First-principles data

At the r2SCAN molecular dynamics level, a recoiling O atom in Si<sub>2</sub>N<sub>2</sub>O (disilicon dinitride oxide) (Si2N2O-type structure (a > b > c), 2 Si neighbours, 200 atoms, 0 K, knock-on launched ≈3° from one of its bond directions, towards that neighbour, 3° off the nearest bonded-neighbour direction, 84° to the c axis, 0.1 Å impact parameter with the Si atom 1.6 Å ahead, single 51.4 eV recoil) (remark: the pseudopotentials are a few % off in the closest collision) shows a time of the highest potential energy of 87.6 fs, a distance of the struck atom from its site (at the highest potential energy) of 3.38 Å, a closest N-N approach in the cell of 2.44 Å, a closest N-O approach in the cell of 1.93 Å, a closest N-Si approach in the cell of 1.47 Å and a closest O-O approach in the cell of 2.24 Å.

At the PBE0-D3(BJ)//ωB97X-D3(BJ) level, the reactant complex of the gas-phase protolysis Co(Me-amd)2 + HCOOH → Co(Me-amd)(HCOO) + HMe-amd (quartet; HMe-amd: N,N'-dimethylacetamidine, Me-amd: N,N'-dimethylacetamidinate) (remark: not checked against measurements) shows an enthalpy at 298 K relative to the separated reactants of -47.2 kJ/mol.

At the PBEsol on r2SCAN geometries level, vacancy-assisted Au migration in RhAl (rhodium aluminide) (Pm-3m, No. 221) (substitutional on the Al site, paired with V_Al) (remark: not checked against measurements) shows a solute-vacancy binding energy (positive if they attract) of -0.09 eV.

At the rev-vdW-DF2 level, the band of the symmetric W-F stretch of F bonded to Ru and W (one mode per cell) at the reacting site before the step WF5* → WF4* + F* (earlier: WF6 dissociates at its bond to F) on bare (0001)-oriented Ru (1.0 nm² per periodic cell) (remark: not checked against measurements) shows an infrared intensity (per cell, field normal to the surface) of 4.9 km/mol.

At the PBE0-D3(BJ)//ωB97X-D3(BJ) level, the gas-phase protolysis IrCl3 + (CH3)3CNH2 → Ir((CH3)3CNH)Cl2 + HCl (remark: the same calculation in ωB97M-V missed its lab check on transition metals' reaction enthalpies; strong spin-orbit coupling is left out) shows a reaction enthalpy at 298 K of -49.2 kJ/mol.

At the HSE06 ΔSCF on r2SCAN+rVV10 geometries level, an N atom (in C6H18N3Zr; bonded to 2 C and Zr, and to Ge of the surface) of the adsorbed product of the step Zr(NMe2)4 → Zr(NMe2)3* + NMe2* on unpassivated germanium (100) in the p(2×2) tilted-dimer structure (adsorbed at an areal density of 0.78/nm²) (remark: not checked against measurements; the product may have lower forms) shows a core-level N 1s binding-energy shift (relative to N bonded to 2 C and Zr in gaseous Zr(NMe2)4) of 1.12 eV.

According to r2SCAN+rVV10, the band of the O-H stretch of OH bonded to Hf (the 2nd highest in wavenumber of 3 such; one mode per cell) at the reacting site before the step Hf-O-H* + GaMe3 → Hf-O-GaMe2* + CH4 (earlier: HfCl4 binds at O-H and loses Cl as HCl, then H2O replaces the grafted group's Cl with OH, releasing HCl (three times)) on SiO<sub>2</sub>(101) (α-cristobalite, 4.9 single silanols/nm²) (1.6 nm² per periodic cell) (remark: such values missed their lab check in r2SCAN+rVV10) has a harmonic wavenumber of 3852 cm-1, an anharmonic wavenumber (Morse estimate) of 3667 cm-1 and a harmonic wavenumber with D in place of H of 2806 cm-1.

At the RPBE//rev-vdW-DF2 level, Si<sub>2</sub>H<sub>6</sub> on Co/Si-terminated CoSi(100) with 8.5 preadsorbed Cl atoms/nm² (slab cell with a surface area of 1.17 nm²) (remark: the same calculation in rev-vdW-DF2 missed its lab check on clean surfaces; the surface itself rearranges; it may split as it lands; an adsorbed state may be short-lived; it binds differently on the clean surface) shows a change in adsorption energy from the clean surface (positive if weaker) of 1.51 eV.

At the DFT (r2SCAN) level, a Zn atom (bonded to 4 O; to 5 O without the defect; 2.42 Å from the defect) at an O vacancy (charge +2; the missing O was bonded to 1 In, 2 Ga and 1 Zn; nearest metals In at 2.2 Å, Ga at 2.3 Å, Ga at 2.3 Å, Zn at 2.4 Å and Ga at 3.2 Å) in amorphous In-Ga-Zn oxide (In:Ga:Zn = 1:2:1) (remark: not checked against measurements; a learned potential made the glass; includes a lasting rearrangement of the glass; without the cell's charged background, about 0.2 eV higher per unit of positive charge; with the core hole its sign may differ) shows an initial-state Zn 1s binding-energy shift (relative to its element's mean in the defect-free film) of 0.38 eV and an initial-state Zn 1s binding-energy shift (relative to the same atom without the defect) of 0.24 eV.

According to rev-vdW-DF2//r2SCAN+rVV10, the reaction O-Sn(iPr)(NMe2)2* + H2O → O-Sn(iPr)(NMe2)(OH)* + HNMe2 (co-reactant's ligand exchange; following O-H* + Sn(iPr)(NMe2)3 → O-Sn(iPr)(NMe2)2* + HNMe2; the grafted Sn is bonded to one O and one OH of the surface) on hydroxylated (0001) surface of wurtzite-type ZnO, bearing 5.6 bridging OH groups per square nanometre (in-plane supercell area 1.08 nm²) (remark: not checked against measurements; the polar slab has an unscreened field) has an adsorption energy before reaction (negative if bound) of -1.05 eV, a reaction energy (from the separated reactants to the separated products) of -0.14 eV, a reaction energy (from the separated reactants to the separated products, at the best site found) of -1.08 eV, a reaction energy (from the separated reactants to the adsorbed products, before desorption) of -0.94 eV and a desorption energy of the gaseous product of 0.80 eV.

According to HSE06 on r2SCAN geometries, N on Si's site at the Si core of the Frank partial of vacancy type in SiC (silicon carbide) (P6<sub>3</sub>mc, No. 186) (polytype 4H, Burgers vector b = 1/4[0001], line sense ⟨11-20⟩, fault lying in (0001), best core structure located, defects 12.3 Å apart along the core) (remark: the same calculation in r2SCAN missed its lab check in Si; the core shifts or is rebuilt, so it depends on the defects' spacing) has a binding energy to the dislocation (positive if they attract, charge +1) of 5.55 eV and a binding energy to the dislocation (positive if they attract, charge 0) of 5.76 eV.

According to rev-vdW-DF2, the reaction HCHO* → HCO* + H* on Ir(111) precovered with 3.1 acac per nm² (1.61 nm² cell, acac: acetylacetonate) (remark: this method missed its lab check on clean surfaces' barriers; the layer has a lower arrangement that the search missed; the layer rearranges into a higher form than its reference, and a lower one may exist; the search may have missed a lower arrangement of the layer; the saddle is mainly another motion than the bond's breaking; the clean surface's cell may differ in width; the clean surface's value is doubtful) has an energy of the transition state less that on the clean surface, both relative to the gas of 0.19 eV.